First-principles data

Crystal	Space group	System	Method	Remark	Result
Hf2Fe4SnC (hafnium iron tin carbide)	P4/mmm	constrained to the Ti2Fe4SnC lattice	RPBE	doubtful	density of states within about 0.2 eV of the Fermi level 0.208 states/eV per atom
CuC6 (copper carbide)	P6/mmm	-	PBEsol	-	density of states within about 0.2 eV of the Fermi level 0.236 states/eV per atom
Ni3PSn2Cl	R3m	-	vdW-DF-C09	-	density of states within about 0.2 eV of the Fermi level 0.506 states/eV per atom
B2 NiAl	Pm-3m	biaxial ε∥ = +0.75%, (001) plane	PBEsol	-	density of states within about 0.2 eV of the Fermi level 0.413 states/eV per atom; mean Fermi velocity 7.375 10⁵ m/s; energy relative to the unstrained cell 0.480 meV/atom; mean in-plane stress, positive in tension 0.978 GPa
Li-Sc compound LiSc	P4mm	-	LDA	-	density of states within about 0.2 eV of the Fermi level 1.204 states/eV per atom
beta-RuNb	-	-	PBE	-	density of states within about 0.2 eV of the Fermi level 1.599 states/eV per atom; mean Fermi velocity 3.068 10⁵ m/s
W-Cu compound WCu	Pm-3m	-	PBE	-	density of states within about 0.2 eV of the Fermi level 1.097 states/eV per atom; mean Fermi velocity 3.882 10⁵ m/s
ScNbN2I2	P-6m2	-	PBEsol	doubtful: the average over energy may be far from the value at the Fermi level itself, and can even change the other way	density of states within about 0.2 eV of the Fermi level 0.611 states/eV per atom